Relaxed structures from a DFT study of these cases:
- tricarbonyl(trimethylenemethane)ruthenium adsorbed on a full inhibitor layer of butanal (bound by butanal → C4H7O* + ½ H2; 6.1 per nm²) on bare Co(0001)
- the reaction Ru(tmm)(CO)3 → C7H5O3Ru* + H* (by C-H scission; Ru(tmm)(CO)3 = tricarbonyl(trimethylenemethane)ruthenium) at a full inhibitor layer of butanal (bound by butanal → C4H7O* + ½ H2; 6.1 per nm²) on bare Co(0001)
- the reaction Ru(tmm)(CO)3 → Ru(tmm)(CO)2* + CO* (Ru(tmm)(CO)3 = tricarbonyl(trimethylenemethane)ruthenium) at a full inhibitor layer of butanal (bound by butanal → C4H7O* + ½ H2; 6.1 per nm²) on bare Co(0001)
- the reaction [C4H7O]* + Ru(tmm)(CO)3 → [C4H7O]Ru(tmm)(CO)2* + CO (Ru(tmm)(CO)3 = tricarbonyl(trimethylenemethane)ruthenium) at a full inhibitor layer of butanal (bound by butanal → C4H7O* + ½ H2; 6.1 per nm²) on bare Co(0001)
- tricarbonyl(trimethylenemethane)ruthenium adsorbed on a full inhibitor layer of butanal (bound by butanal → C4H7O* + ½ H2; 6.1 per nm²), less one molecule per cell, on bare Co(0001)
- the reaction Ru(tmm)(CO)3 → C7H5O3Ru* + H* (by C-H scission; Ru(tmm)(CO)3 = tricarbonyl(trimethylenemethane)ruthenium) at a full inhibitor layer of butanal (bound by butanal → C4H7O* + ½ H2; 6.1 per nm²), less one molecule per cell, on bare Co(0001)
- the reaction Ru(tmm)(CO)3 → Ru(tmm)(CO)2* + CO* (Ru(tmm)(CO)3 = tricarbonyl(trimethylenemethane)ruthenium) at a full inhibitor layer of butanal (bound by butanal → C4H7O* + ½ H2; 6.1 per nm²), less one molecule per cell, on bare Co(0001)
- the reaction [C4H7O]* + Ru(tmm)(CO)3 → [C4H7O]Ru(tmm)(CO)2* + CO (Ru(tmm)(CO)3 = tricarbonyl(trimethylenemethane)ruthenium) at a full inhibitor layer of butanal (bound by butanal → C4H7O* + ½ H2; 6.1 per nm²), less one molecule per cell, on bare Co(0001)

They can include metastable forms and reference structures, such as a clean host or a free molecule. Learned potentials proposed many of the starting structures, and made any amorphous part.

A slab (C39Co112H62O11Ru, net moment 198 μB), relaxed in r2SCAN+rVV10 with the first 56 atoms held:
225
Lattice="13.0347 0 0 -6.5174 11.2884 0 0 0 30" pbc="T T F"
Co 3.724 0.537 6
Co 10.242 0.537 6
Co -0.466 1.344 6
Co 6.052 1.344 6
Co 1.862 2.15 6
Co 8.38 2.15 6
Co 4.19 2.957 6
Co 10.707 2.957 6
Co 0 3.763 6
Co 6.517 3.763 6
Co 2.328 4.569 6
Co 8.845 4.569 6
Co -1.862 5.375 6
Co 4.655 5.375 6
Co 0.465 6.182 6
Co 6.983 6.182 6
Co -3.724 6.988 6
Co 2.793 6.988 6
Co -1.397 7.794 6
Co 5.121 7.794 6
Co 0.931 8.601 6
Co 7.448 8.601 6
Co -3.259 9.407 6
Co 3.259 9.407 6
Co -0.931 10.213 6
Co 5.586 10.213 6
Co -5.121 11.02 6
Co 1.397 11.02 6
Co 5.121 0.269 8.001
Co 11.638 0.269 8.001
Co 0.931 1.075 8.001
Co 7.448 1.075 8.001
Co 3.259 1.881 8.001
Co 9.776 1.881 8.001
Co -0.931 2.688 8.001
Co 5.586 2.688 8.001
Co 1.397 3.494 8.001
Co 7.914 3.494 8.001
Co 3.724 4.3 8.001
Co 10.242 4.3 8.001
Co -0.465 5.107 8.001
Co 6.052 5.107 8.001
Co 1.862 5.913 8.001
Co 8.38 5.913 8.001
Co -2.328 6.719 8.001
Co 4.19 6.719 8.001
Co 0 7.526 8.001
Co 6.517 7.526 8.001
Co -4.19 8.332 8.001
Co 2.328 8.332 8.001
Co -1.862 9.138 8.001
Co 4.655 9.138 8.001
Co 0.466 9.945 8.001
Co 6.983 9.945 8.001
Co -3.724 10.751 8.001
Co 2.793 10.751 8.001
Co 10.248 0.536 10.039
Co 6.037 1.342 10.017
Co 1.876 2.165 10.049
Co 8.395 2.178 10.03
Co 4.657 5.379 10.026
Co 2.8 6.977 10.031
Co 5.585 10.215 10.016
Co -5.094 11.013 10.029
Co 3.737 0.546 10.073
Co -0.47 1.347 10.051
Co 4.205 2.977 10.075
Co 10.725 2.964 10.062
Co 0.009 3.769 10.075
Co 6.52 3.772 10.078
Co 2.328 4.574 10.09
Co 8.865 4.589 10.053
Co -1.846 5.398 10.087
Co 0.457 6.195 10.082
Co 6.978 6.186 10.057
Co -3.711 7.012 10.091
Co -1.386 7.801 10.058
Co 5.127 7.81 10.065
Co 0.932 8.61 10.067
Co 7.456 8.612 10.073
Co -3.234 9.4 10.075
Co 3.272 9.422 10.061
Co -0.919 10.206 10.101
Co 1.4 11.025 10.06
Co 0.932 1.065 11.897
Co 7.464 1.124 11.929
Co 9.782 1.863 11.939
Co 2.363 8.318 11.915
Co 11.629 0.217 11.996
Co 5.17 0.261 12.034
Co 3.306 1.891 12.012
Co 5.62 2.654 12.017
Co 1.417 3.49 12.04
Co 7.927 3.509 11.98
Co 10.346 4.251 12.036
Co 6.022 5.085 12.034
Co 8.358 5.934 11.991
Co 1.854 5.997 12.029
Co 4.213 6.686 11.983
Co 6.531 7.491 12.004
Co 6.963 9.97 11.971
Co 2.817 10.733 12.043
Co -3.713 10.757 11.991
Co -0.917 2.632 12.072
Co 3.708 4.312 12.072
Co -0.444 5.044 12.053
Co -2.354 6.698 12.098
Co 0.004 7.56 12.09
Co -4.214 8.328 12.07
Co 4.667 9.126 12.062
Co 0.505 9.918 12.07
Co -1.889 9.163 12.157
H -1.331 7.826 13.078
C 8.275 0.598 13.534
C -2.366 10.578 13.496
O 9.039 4.725 13.552
C -3.208 5.805 13.565
C 7.431 9.325 13.637
H -3.372 11.14 13.634
O 2.333 2.51 13.712
C 2.86 3.712 13.652
C 0.7 6.675 13.672
O 1.658 10.592 13.73
C -0.858 1.876 13.794
C 6.131 4.425 13.798
O 7.498 8.04 13.785
C 4.373 8.414 13.771
O 6.051 3.171 13.941
O 0.133 5.541 13.906
O 4.345 7.162 13.932
O 11.85 0.666 13.954
H 9.348 2.251 14.353
C -1.585 10.972 14.619
H -5.127 11.158 14.601
C 8.652 1.472 14.706
H 1.268 8.465 14.683
H 0.076 3.498 14.829
H 3.414 5.401 14.811
H 6.892 6.128 14.84
H 7.739 2.039 14.934
C 2.857 4.477 14.949
H -2.401 7.234 14.942
C 1.26 7.392 14.883
C -5.385 10.141 14.888
H 4.782 10.158 14.909
C -3.022 6.337 14.965
H 2.312 7.102 14.977
C 4.225 9.23 15.022
H 3.174 9.542 15.041
H 3.857 1.505 15.076
C -0.557 2.641 15.052
H 1.808 4.764 15.092
C 6.334 5.219 15.071
H -0.741 9.048 15.066
H -1.532 3.066 15.318
H 9.012 6.639 15.297
H -3.567 9.051 15.283
C 4.711 0.906 15.371
H 5.338 5.576 15.356
C -0.716 10.09 15.365
H 6.679 10.222 15.389
H 5.599 1.513 15.518
H -1.413 5.117 15.648
H 0.287 10.442 15.576
H 10.164 0.353 15.728
H 10.038 4.366 15.775
C -2.45 5.299 15.926
C -4.362 9.534 15.851
C 9.199 0.802 15.959
H 0.985 1.492 16.011
H 8.019 4.256 15.981
H 4.362 3.445 16.106
H -0.529 7.323 16.075
C -0.029 1.838 16.237
C 3.321 3.756 16.213
C 6.966 4.426 16.214
C 0.53 7.08 16.187
H 5.594 8.071 16.199
H 6.505 3.436 16.263
C 4.588 8.484 16.299
H 2.023 11.27 16.26
H 12.39 0.946 16.379
H 2.733 2.846 16.356
H 0.562 6.004 16.377
H 3.93 7.62 16.412
H 7.556 7.792 16.382
H -3.925 10.416 16.379
H 10.069 2.572 16.851
C -4.947 8.598 16.886
Ru -1.992 10.817 17.037
C 9.362 1.783 17.111
H 1.085 8.912 17.21
H 3.744 5.584 17.3
H 8.418 2.261 17.373
H 0.536 3.603 17.361
C 3.175 4.66 17.43
C -2.54 5.714 17.383
C 1.106 7.832 17.377
H 5.159 10.241 17.445
C -0.024 2.677 17.507
H -4.178 8.149 17.513
H 7.377 9.117 17.534
C 4.499 9.372 17.531
H 2.134 4.945 17.595
C 6.826 5.101 17.572
H 7.242 6.109 17.574
H -2.005 6.645 17.563
H 2.142 7.545 17.564
H 9.459 5.856 17.696
H 3.484 9.75 17.675
H -1.039 2.951 17.796
C 6.022 0.185 17.878
H 5.778 5.18 17.864
H 9.74 1.28 18.004
H -2.097 4.957 18.035
C 3.388 0.64 18.128
H 0.429 2.144 18.343
H 3.532 4.168 18.337
H 7.344 4.53 18.346
H 0.538 7.624 18.287
C -2.013 9.316 18.275
H 4.784 8.828 18.435
O 6.916 0.565 18.491
O 2.84 1.371 18.819
O -1.927 8.575 19.144

A slab (C39Co112H62O11Ru, net moment 198.7 μB), relaxed in r2SCAN+rVV10 with the first 56 atoms held:
225
Lattice="13.0347 0 0 -6.5174 11.2884 0 0 0 30" pbc="T T F"
Co 3.724 0.537 6
Co 10.242 0.537 6
Co -0.466 1.344 6
Co 6.052 1.344 6
Co 1.862 2.15 6
Co 8.38 2.15 6
Co 4.19 2.957 6
Co 10.707 2.957 6
Co 0 3.763 6
Co 6.517 3.763 6
Co 2.328 4.569 6
Co 8.845 4.569 6
Co -1.862 5.375 6
Co 4.655 5.375 6
Co 0.465 6.182 6
Co 6.983 6.182 6
Co -3.724 6.988 6
Co 2.793 6.988 6
Co -1.397 7.794 6
Co 5.121 7.794 6
Co 0.931 8.601 6
Co 7.448 8.601 6
Co -3.259 9.407 6
Co 3.259 9.407 6
Co -0.931 10.213 6
Co 5.586 10.213 6
Co -5.121 11.02 6
Co 1.397 11.02 6
Co 5.121 0.269 8.001
Co 11.638 0.269 8.001
Co 0.931 1.075 8.001
Co 7.448 1.075 8.001
Co 3.259 1.881 8.001
Co 9.776 1.881 8.001
Co -0.931 2.688 8.001
Co 5.586 2.688 8.001
Co 1.397 3.494 8.001
Co 7.914 3.494 8.001
Co 3.724 4.3 8.001
Co 10.242 4.3 8.001
Co -0.465 5.107 8.001
Co 6.052 5.107 8.001
Co 1.862 5.913 8.001
Co 8.38 5.913 8.001
Co -2.328 6.719 8.001
Co 4.19 6.719 8.001
Co 0 7.526 8.001
Co 6.517 7.526 8.001
Co -4.19 8.332 8.001
Co 2.328 8.332 8.001
Co -1.862 9.138 8.001
Co 4.655 9.138 8.001
Co 0.466 9.945 8.001
Co 6.983 9.945 8.001
Co -3.724 10.751 8.001
Co 2.793 10.751 8.001
Co 4.216 2.971 10.047
Co 10.714 2.951 10.007
Co 8.861 4.567 10.048
Co 4.66 5.382 10.01
Co 6.991 6.185 10.042
Co -1.397 7.789 10.027
Co 0.943 8.589 10.036
Co 5.593 10.205 10.029
Co 1.412 11.023 10.047
Co 3.738 0.54 10.065
Co 10.256 0.536 10.057
Co 6.06 1.327 10.065
Co -0.45 1.355 10.068
Co 1.875 2.156 10.063
Co 8.394 2.172 10.087
Co 0.03 3.775 10.05
Co 6.537 3.775 10.095
Co 2.343 4.582 10.097
Co -1.843 5.396 10.064
Co 0.474 6.2 10.1
Co -3.712 7.001 10.09
Co 2.818 6.966 10.053
Co 5.125 7.804 10.068
Co 7.454 8.621 10.073
Co -3.252 9.396 10.074
Co 3.257 9.408 10.059
Co -0.945 10.188 10.072
Co -5.108 11.028 10.068
Co 2.321 8.307 11.944
Co 0.46 9.931 11.918
Co 5.139 0.241 12.037
Co 11.671 0.221 11.992
Co 0.924 1.021 12.044
Co 7.464 1.064 11.993
Co 9.814 1.837 12.02
Co 3.312 1.893 11.983
Co 5.626 2.64 12.014
Co -0.941 2.716 11.99
Co 1.433 3.479 12.027
Co 3.758 4.296 12.042
Co 10.316 4.25 11.984
Co -0.466 5.064 12.021
Co 6.009 5.113 12.009
Co 8.367 5.9 11.965
Co 4.206 6.711 12.032
Co 6.517 7.462 11.979
Co 4.641 9.152 12.03
Co 6.967 9.923 12.019
Co -3.726 10.753 11.994
Co 7.935 3.458 12.11
Co 1.837 5.926 12.089
Co -2.338 6.687 12.097
Co -0.015 7.618 12.07
Co -4.209 8.294 12.071
Co -1.925 9.143 12.144
Co 2.832 10.733 12.054
H -1.331 7.793 13.064
C -2.427 10.518 13.494
C 9.105 1.149 13.608
C 2.954 3.732 13.628
O 9.13 4.794 13.58
C -3.159 5.892 13.597
C 0.81 6.88 13.61
O 8.236 0.176 13.676
O -0.36 0.763 13.708
C -0.463 2.057 13.654
O 2.406 2.544 13.709
C 6.354 4.461 13.719
O 0.484 5.61 13.702
O 7.515 7.912 13.719
C 7.387 9.202 13.706
H -3.431 11.031 13.719
O 6.668 3.209 13.78
C 4.283 8.59 13.776
O 4.351 7.347 13.99
C -1.455 10.997 14.445
H 3.549 5.434 14.746
H 4.199 1.667 14.799
H 9.698 2.773 14.811
H 0.37 3.607 14.84
H 6.935 6.157 14.821
H 1.413 8.557 14.769
H -0.582 9.084 14.836
C 9.577 1.694 14.929
C 2.98 4.521 14.909
C 1.335 7.477 14.888
H 2.994 9.812 14.903
H 4.623 10.394 14.85
C -0.302 2.758 14.969
C 6.408 5.22 15.016
C -2.998 6.415 15.002
H 2.353 7.105 15.025
H -2.454 7.362 15
C 4.037 9.478 14.976
H -4.889 10.723 15.009
C 5.015 1.013 15.074
H 10.587 1.294 15.073
H 1.943 4.835 15.07
C -5.555 9.856 15.063
C -0.512 10.13 15.098
H 5.969 1.513 15.176
H -1.272 3.216 15.172
H 5.389 5.55 15.244
H 6.502 10.307 15.246
H 0.485 10.506 15.278
H 9.023 6.622 15.361
H -1.326 5.205 15.564
H 10.149 4.437 15.78
H 8.049 4.2 15.929
C -2.345 5.375 15.911
H -0.542 7.381 15.931
H 1.114 1.483 15.968
H 7.727 1.755 16.02
C 0.113 1.889 16.149
H 4.476 3.456 16.052
C 0.501 7.122 16.119
H 7.339 7.983 16.101
H -4.104 8.703 16.137
H -0.552 1.022 16.222
C 8.739 1.369 16.156
C 3.445 3.794 16.164
C 7.025 4.473 16.192
C 7.865 8.933 16.212
H 8.648 0.286 16.261
H 2.838 2.9 16.307
H 0.521 6.039 16.265
C 4.289 8.812 16.322
H 6.497 3.531 16.359
H 3.679 7.911 16.395
H 5.323 8.465 16.364
Ru -1.852 10.896 16.677
H 3.902 5.627 17.227
H 9.438 3.05 17.339
H 7.539 6.243 17.346
H 0.959 8.908 17.252
C 9.367 1.962 17.409
C 0.073 2.675 17.45
H 0.76 3.524 17.421
C 3.329 4.708 17.376
C -2.345 5.752 17.382
C 0.974 7.824 17.381
H 4.559 10.667 17.421
C 7.008 5.298 17.472
C 3.986 9.738 17.49
H 2.93 10.009 17.523
H 10.378 1.577 17.557
H -0.928 3.069 17.629
H 2.292 5.003 17.552
H -1.7 6.604 17.578
C -5.483 9.536 17.573
C 3.452 0.697 17.678
H -3.345 6.013 17.729
H 1.989 7.529 17.651
H 6.482 9.681 17.703
H -5.009 10.509 17.696
C 6.084 0.069 17.78
H 5.988 5.536 17.777
C -2.251 9.369 17.779
H -1.985 4.924 17.995
H 0.326 7.586 18.227
H 8.787 1.723 18.299
H 0.352 2.056 18.303
H 3.696 4.222 18.282
H 7.483 4.758 18.294
O 2.872 1.39 18.39
H -5.132 8.892 18.381
H 4.233 9.268 18.445
O 6.899 0.266 18.57
O -2.453 8.615 18.623

A slab (C32Co112H56O8, net moment 199.1 μB), relaxed in r2SCAN+rVV10 with the first 56 atoms held:
208
Lattice="13.0347 0 0 -6.5174 11.2884 0 0 0 25" pbc="T T F"
Co 3.724 0.537 6
Co 10.242 0.537 6
Co -0.466 1.344 6
Co 6.052 1.344 6
Co 1.862 2.15 6
Co 8.38 2.15 6
Co 4.19 2.957 6
Co 10.707 2.957 6
Co 0 3.763 6
Co 6.517 3.763 6
Co 2.328 4.569 6
Co 8.845 4.569 6
Co -1.862 5.375 6
Co 4.655 5.375 6
Co 0.465 6.182 6
Co 6.983 6.182 6
Co -3.724 6.988 6
Co 2.793 6.988 6
Co -1.397 7.794 6
Co 5.121 7.794 6
Co 0.931 8.601 6
Co 7.448 8.601 6
Co -3.259 9.407 6
Co 3.259 9.407 6
Co -0.931 10.213 6
Co 5.586 10.213 6
Co -5.121 11.02 6
Co 1.397 11.02 6
Co 5.121 0.269 8.001
Co 11.638 0.269 8.001
Co 0.931 1.075 8.001
Co 7.448 1.075 8.001
Co 3.259 1.881 8.001
Co 9.776 1.881 8.001
Co -0.931 2.688 8.001
Co 5.586 2.688 8.001
Co 1.397 3.494 8.001
Co 7.914 3.494 8.001
Co 3.724 4.3 8.001
Co 10.242 4.3 8.001
Co -0.465 5.107 8.001
Co 6.052 5.107 8.001
Co 1.862 5.913 8.001
Co 8.38 5.913 8.001
Co -2.328 6.719 8.001
Co 4.19 6.719 8.001
Co 0 7.526 8.001
Co 6.517 7.526 8.001
Co -4.19 8.332 8.001
Co 2.328 8.332 8.001
Co -1.862 9.138 8.001
Co 4.655 9.138 8.001
Co 0.466 9.945 8.001
Co 6.983 9.945 8.001
Co -3.724 10.751 8.001
Co 2.793 10.751 8.001
Co 3.73 0.539 10.046
Co 10.697 2.945 10.015
Co 0.008 3.778 10.049
Co 4.659 5.374 10.024
Co 2.812 6.969 10.04
Co -1.395 7.77 10.009
Co 0.946 8.609 10.044
Co -3.256 9.398 10.027
Co -0.904 10.204 10.038
Co 5.585 10.2 10.015
Co 10.258 0.544 10.067
Co 6.064 1.346 10.055
Co -0.446 1.354 10.077
Co 1.88 2.159 10.061
Co 8.393 2.175 10.109
Co 4.213 2.967 10.073
Co 6.531 3.77 10.104
Co 2.345 4.586 10.086
Co 8.847 4.572 10.061
Co -1.847 5.379 10.066
Co 0.471 6.19 10.093
Co 6.993 6.19 10.067
Co -3.712 7.001 10.094
Co 5.143 7.789 10.079
Co 7.464 8.602 10.088
Co 3.269 9.4 10.052
Co 1.418 11.027 10.058
Co -5.112 11.051 10.06
Co 5.105 0.229 11.933
Co 2.337 8.301 11.927
Co -1.853 9.109 11.927
Co 11.694 0.216 11.998
Co 7.425 1.081 12.002
Co 3.344 1.819 12.033
Co -0.983 2.708 11.982
Co 1.368 3.514 11.975
Co 10.305 4.239 11.993
Co 6.007 5.121 12.004
Co 8.375 5.923 11.994
Co 4.197 6.679 12.015
Co -0.021 7.613 11.998
Co 4.68 9.117 12.041
Co 0.457 9.945 12.014
Co 7 9.972 11.956
Co -3.711 10.704 11.958
Co 2.894 10.685 12.029
Co 0.93 1.059 12.086
Co 9.766 1.791 12.082
Co 5.61 2.628 12.058
Co 7.92 3.473 12.142
Co 3.709 4.245 12.071
Co -0.457 5.096 12.075
Co 1.839 5.925 12.073
Co -2.322 6.685 12.069
Co 6.553 7.514 12.065
Co -4.144 8.337 12.13
C 8.883 0.89 13.546
C 2.837 3.388 13.531
O 1.541 11.126 13.545
O 2.061 2.305 13.569
C -3.059 5.85 13.584
C 0.784 6.984 13.575
C -5.19 9.433 13.568
C -0.698 2.063 13.687
C 6.37 4.489 13.713
O 9.189 4.795 13.656
O -0.451 0.805 13.792
O 6.611 3.223 13.82
O 0.575 5.701 13.777
O 7.642 8.153 13.797
C 4.523 8.461 13.784
O 4.306 7.238 13.991
H 1.922 8.609 14.377
H -4.186 11.151 14.357
H -2.127 7.365 14.748
C 1.412 7.708 14.737
C -4.743 10.283 14.738
H -0.07 3.754 14.777
H 3.648 4.886 14.831
H 7.011 6.21 14.75
H 5.297 10.196 14.761
C 9.21 1.402 14.93
H 9.399 2.477 14.865
C 3.074 3.961 14.902
C -2.806 6.525 14.908
C -0.664 2.854 14.962
C 6.453 5.297 14.977
C 4.661 9.344 15.006
H -1.682 3.226 15.112
H 10.163 0.936 15.221
H 5.443 5.667 15.185
H -3.781 6.954 15.175
H 2.165 7.045 15.179
H 3.659 9.767 15.179
H -5.656 10.718 15.166
H 2.084 4.233 15.296
H -0.261 8.888 15.396
H -3.034 9.161 15.375
H 4.74 2.714 15.455
H 7.228 1.631 15.714
H 3.168 2.015 15.785
C 3.738 2.945 15.832
H -1.274 5.35 15.841
C 0.401 8.118 15.805
C -3.938 9.58 15.822
H 7.914 0.044 15.979
C 8.149 1.11 15.988
H 0.858 1.783 16.028
H 8.052 4.266 15.955
H -0.216 7.252 16.043
H 6.111 8.144 16.027
H 10.139 4.735 16.11
C -2.302 5.652 16.054
C -0.173 2.11 16.196
C 7.039 4.597 16.195
H -4.515 8.741 16.221
H 12.271 1.199 16.335
C 5.148 8.612 16.253
H 6.47 3.694 16.426
H 4.457 7.797 16.488
H 3.632 0.026 16.582
H 1.788 9.425 16.845
C -3.553 10.531 16.947
C 1.097 8.61 17.067
H 7.58 6.456 17.169
H 6.007 10.345 17.236
C 3.798 3.444 17.268
H 0.304 3.907 17.318
H 4.307 4.409 17.33
H -1.845 7.345 17.342
C 8.621 1.532 17.372
H 8.857 2.599 17.404
C -0.261 2.979 17.444
C 7.051 5.528 17.399
C -2.366 6.386 17.389
C 5.287 9.548 17.444
H -4.432 11.017 17.38
H 1.675 7.807 17.528
H 9.526 0.989 17.66
H -1.297 3.253 17.657
H 2.792 3.575 17.676
H 6.036 5.807 17.694
H -3.397 6.591 17.676
H -3.035 10.001 17.75
H 4.332 10.022 17.687
H 0.381 8.976 17.806
H 4.333 2.743 17.912
H 7.86 1.338 18.13
H -1.907 5.795 18.185
H 0.136 2.462 18.32
H 7.536 5.067 18.262
H 5.631 9.014 18.332

A slab (C43Co112H69O12Ru, net moment 197.8 μB), relaxed in r2SCAN+rVV10 with the first 56 atoms held:
237
Lattice="13.0347 0 0 -6.5174 11.2884 0 0 0 30" pbc="T T F"
Co 3.724 0.537 6
Co 10.242 0.537 6
Co -0.466 1.344 6
Co 6.052 1.344 6
Co 1.862 2.15 6
Co 8.38 2.15 6
Co 4.19 2.957 6
Co 10.707 2.957 6
Co 0 3.763 6
Co 6.517 3.763 6
Co 2.328 4.569 6
Co 8.845 4.569 6
Co -1.862 5.375 6
Co 4.655 5.375 6
Co 0.465 6.182 6
Co 6.983 6.182 6
Co -3.724 6.988 6
Co 2.793 6.988 6
Co -1.397 7.794 6
Co 5.121 7.794 6
Co 0.931 8.601 6
Co 7.448 8.601 6
Co -3.259 9.407 6
Co 3.259 9.407 6
Co -0.931 10.213 6
Co 5.586 10.213 6
Co -5.121 11.02 6
Co 1.397 11.02 6
Co 5.121 0.269 8.001
Co 11.638 0.269 8.001
Co 0.931 1.075 8.001
Co 7.448 1.075 8.001
Co 3.259 1.881 8.001
Co 9.776 1.881 8.001
Co -0.931 2.688 8.001
Co 5.586 2.688 8.001
Co 1.397 3.494 8.001
Co 7.914 3.494 8.001
Co 3.724 4.3 8.001
Co 10.242 4.3 8.001
Co -0.465 5.107 8.001
Co 6.052 5.107 8.001
Co 1.862 5.913 8.001
Co 8.38 5.913 8.001
Co -2.328 6.719 8.001
Co 4.19 6.719 8.001
Co 0 7.526 8.001
Co 6.517 7.526 8.001
Co -4.19 8.332 8.001
Co 2.328 8.332 8.001
Co -1.862 9.138 8.001
Co 4.655 9.138 8.001
Co 0.466 9.945 8.001
Co 6.983 9.945 8.001
Co -3.724 10.751 8.001
Co 2.793 10.751 8.001
Co 10.251 0.522 10.038
Co 6.033 1.34 10.021
Co 1.88 2.163 10.048
Co 8.387 2.159 10.018
Co 10.716 2.963 10.049
Co 4.657 5.367 10.03
Co -1.397 7.793 10.011
Co -3.243 9.389 10.042
Co 5.581 10.212 10.008
Co -5.105 11.02 10.019
Co 3.732 0.54 10.066
Co -0.47 1.336 10.055
Co 4.198 2.964 10.082
Co 0.014 3.757 10.057
Co 6.51 3.764 10.063
Co 2.339 4.596 10.119
Co 8.867 4.584 10.053
Co -1.838 5.385 10.079
Co 0.484 6.197 10.097
Co 6.995 6.18 10.071
Co -3.707 6.996 10.104
Co 2.805 6.987 10.065
Co 5.142 7.796 10.063
Co 0.945 8.611 10.061
Co 7.454 8.597 10.075
Co 3.268 9.419 10.087
Co -0.916 10.211 10.082
Co 1.4 11.021 10.077
Co 0.928 1.068 11.913
Co 7.449 1.114 11.941
Co 9.771 1.863 11.924
Co 7.918 3.497 11.919
Co -3.729 10.733 11.931
Co 11.631 0.223 12.009
Co -0.935 2.651 12.03
Co 5.63 2.651 12.032
Co 1.403 3.469 12.022
Co -0.429 5.059 12.03
Co 6.041 5.091 12.034
Co 8.389 5.906 12.027
Co 4.268 6.663 12.009
Co -0.047 7.566 11.993
Co -4.215 8.335 12.045
Co 2.327 8.332 11.991
Co -1.876 9.108 12.008
Co 4.669 9.098 12.036
Co 6.968 9.983 11.952
Co 5.128 0.245 12.066
Co 3.324 1.834 12.054
Co 3.73 4.242 12.078
Co 10.331 4.254 12.052
Co 1.849 5.891 12.147
Co -2.318 6.676 12.077
Co 6.543 7.491 12.062
Co 0.483 9.935 12.056
Co 2.79 10.753 12.074
C 8.189 0.573 13.575
C 2.842 3.57 13.621
C -3.171 5.943 13.6
C 3.901 8.347 13.566
C 7.548 9.432 13.625
O 2.206 2.415 13.676
O 9.185 4.813 13.658
C 0.285 6.99 13.72
O 3.144 7.274 13.661
C -1.007 1.982 13.771
C 6.179 4.449 13.785
O 0.491 5.72 13.827
O 7.547 8.148 13.799
O 1.55 10.579 13.787
C -1.72 10.851 13.78
O 11.779 0.764 13.986
O 6.091 3.202 13.969
O -2.052 9.647 13.975
H 9.214 2.256 14.388
H -4.601 11.142 14.527
C 8.566 1.443 14.748
H -0.167 3.707 14.7
H 6.967 6.181 14.734
H 0.919 8.73 14.724
H 4.732 9.966 14.669
H 5.576 1.281 14.782
H 3.498 5.206 14.816
H -2.519 7.6 14.765
C -5.228 10.294 14.835
C 2.93 4.283 14.943
C -3.032 6.652 14.92
C 4.142 9.069 14.865
C 4.958 0.416 15.014
H 7.64 1.964 15.028
C -0.786 2.853 14.98
C 6.397 5.294 15.015
C 0.398 7.804 14.978
H -6.197 10.76 15.064
H 3.955 0.824 15.211
H -1.775 3.277 15.203
H 1.903 4.598 15.169
H 8.981 6.904 15.229
H -0.618 8.14 15.22
H 3.151 9.411 15.188
H 5.404 5.67 15.289
H 5.767 7.899 15.639
H 10.14 0.325 15.676
H -1.359 5.533 15.679
H -3.677 9.188 15.815
H 0.756 1.719 15.928
H 4.461 3.079 15.859
H 8.014 4.202 15.888
H 2.041 6.763 15.864
C 9.185 0.764 15.963
C -2.351 5.842 16.021
C 4.792 8.253 15.979
H -0.072 10.508 15.987
C 3.469 3.46 16.109
C -4.653 9.606 16.067
C -0.219 2.136 16.198
C 7.039 4.582 16.201
H 10.114 4.926 16.204
C 1.063 7.134 16.175
H 4.184 7.369 16.194
C -1.036 10.958 16.238
H 2.824 2.59 16.265
H 2.026 11.233 16.3
H 7.742 8.765 16.351
H 12.177 1.289 16.462
H 6.441 3.712 16.486
H 0.487 6.26 16.494
H -1.708 10.13 16.483
H 9.954 2.632 16.764
H 2.62 0.142 16.968
H 1.812 8.978 17.035
H 5.535 9.997 17.024
C 9.399 1.753 17.1
H 0.539 3.945 17.113
H 7.744 6.42 17.112
H -1.703 7.585 17.135
H 6.323 1.415 17.21
H 4.187 5.163 17.241
C 4.957 9.094 17.238
C -4.517 10.571 17.238
C -2.233 6.645 17.309
C 1.231 8.103 17.337
C 5.636 0.595 17.436
C -0.074 3.081 17.382
C 3.533 4.298 17.379
C 7.199 5.515 17.394
H 8.449 2.109 17.51
H 3.99 9.411 17.637
H -5.488 10.958 17.555
H 4.681 1.043 17.724
H -1.046 3.458 17.71
H 2.547 4.679 17.654
H -3.216 6.894 17.713
H 0.269 8.468 17.706
H 6.23 5.829 17.789
H 9.97 1.301 17.913
H 5.481 8.541 18.022
H -1.687 6.089 18.075
H -4.051 10.086 18.099
H 0.401 2.589 18.234
H 3.92 3.721 18.219
H 7.752 5.035 18.206
H 1.754 7.635 18.175
H 6.029 0.058 18.303
O 2.079 10.68 19.458
O 10.121 3.815 19.646
O 5.645 2.926 19.91
C 8.467 0.357 20.058
C 9.418 3.085 20.177
C 6.631 2.538 20.339
Ru 8.25 1.919 21.144
H 9.916 0.278 22.784
C 9.686 1.336 22.764
C 7.32 0.887 22.902
H 10.529 2.008 22.863
H 0.978 11.107 22.927
C 8.124 3.158 23.006
H 6.307 1.207 23.111
H 8.932 3.872 23.112
C 8.4 1.77 23.212
H 7.13 3.53 23.218
